C diffusion along the Σ11 (113)[1-10] symmetric tilt grain boundary in bcc Mo by DFT-PBEsol (remark: the same calculation in r2SCAN missed its lab check) -> activation energy for migration of interstitial C along [1-10] 2.00 eV, activation energy for migration of interstitial C along [33-2] 4.38 eV